DFT results

According to r2SCAN, CoPdAs in P4/nmm has a mean atomic volume of 13.7 Å^3/atom.

At the AM05 level, La6Co2Pd in P-31m (P-31m order with 33% unlike pairs) shows a DOS near EF (about ±0.4 eV) of 1.096 states/eV per atom.

When AgAlTe2 (I-42d) is measured, the band gap is 2.35 eV (chalcopyrite). At the DD-r2SCANH level, chalcopyrite AgAlTe2 shows a calculated energy band gap of 2.27 eV.

When unstrained As2S3 (phase not stated) is measured, the smallest direct gap is 2.8 eV (single crystal, absorption). According to HSE06+D3(BJ), orpiment (As2S3) (under biaxial strain of +2% in the (010) plane, other dimensions fixed) has a calculated direct gap Eg,dir of 3.067 eV.

According to MACE-MPA-0 (machine-learned potential), NaO2I in C2/c has a bulk modulus B of 23 GPa.

At the LDA level, GaSBr in Amm2 shows a harmonic mean of the directional hole effective masses of 0.818 m_e.

According to PBEsol, Cu2AlBS4 in Aem2 has an enthalpy of formation of -0.58 eV per atom.

According to mTASK, ordered MgSe0.125Te0.875 in Pmm2 (+1.5% [010] uniaxial strain) has an effective mass of electrons of 0.36 m_e.

According to PBEsol, Sc5FeTe4 in I4/m (pressure: 0.5 GPa) has a calculated energy band gap of 0.00 eV.

According to PBEsol, In3Al2P3As2 in R3m (at 1 GPa) has a harmonic mean of the directional hole effective masses of 0.176 m_e.

According to r2SCAN, Al6N2P3As in Cm has a harmonic mean of the directional hole effective masses of 0.381 m_e.

At the PET-OMat-S (machine-learned potential) level, Cr2Se3 in P-31c (under biaxial strain of +3% in the (0001) plane, other dimensions fixed) shows a strain energy Es of 15.87 meV per atom and a mean in-plane stress σ∥ (positive = tensile) of 3.834 GPa.